Simulation summary

When C on O's site next to Ca on Ga's site in beta-Ga2O3 (space group C2/m) (charge 0, spin 1/2, on the O site with 3 Ga at a mean 1.91 Å and the Ga site with 6 O at a mean 2.00 Å, about C1 symmetry, nucleus: Ga with 5 O at 1.99 to 2.08 Å and 1 C at 2.06 Å, 2.06 Å from the atom with the most spin) is calculated with HSE06 (remark: the isotropic part lacks core polarization), the ⁶⁹Ga isotropic hyperfine coupling is -53.4 MHz and the anisotropic part (A∥ − a_iso)/2 of the ⁶⁹Ga hyperfine interaction is 5.95 MHz. When Tc at the Ga position in wurtzite GaN (space group P6₃mc) (charge +1, spin 1/2, about Cs symmetry, nucleus: Ga with 4 N at 1.92 to 2.01 Å, 3.12 Å from the atom with the most spin) is calculated with HSE06 (remark: the isotropic part lacks core polarization), the ⁶⁹Ga isotropic hyperfine coupling is 82.7 MHz and the anisotropic part (A∥ − a_iso)/2 of the ⁶⁹Ga hyperfine interaction is 6.35 MHz. When the Te_As-Ga_As associate in zincblende gallium arsenide (space group F-43m) (charge 0, spin 1/2, about Cs symmetry, nucleus: Ga with 4 As at 2.46 Å, 6.18 Å from the atom with the most spin) is calculated with DD-PBE0 on HSE06 geometries (remark: the isotropic part lacks core polarization), the ⁶⁹Ga isotropic hyperfine coupling is 40.1 MHz and the anisotropic part (A∥ − a_iso)/2 of the ⁶⁹Ga hyperfine interaction is 7.19 MHz.